First-principles data

transition-state theory on r²SCAN+rVV10 with PBEsol's prefactor predicts that an isolated W adatom at the B-type step (triangular microfacet) on Ru(0001) (remark: this method missed its lab check on barriers; the adatom is metastable, as it's lower once it enters or rearranges the surface; the program warned about an electronic state; the slab's magnetism may be an artefact; the prefactor is assumed, and may be tenfold off) has a rate per path of descending the step by exchange (25 °C) of 44000 s⁻¹, a rate per path of descending the step by exchange (100 °C) of 1.6e+06 s⁻¹, a rate per path of descending the step by exchange (250 °C) of 9.3e+07 s⁻¹ and a rate per path of descending the step by exchange (400 °C) of 8.9e+08 s⁻¹.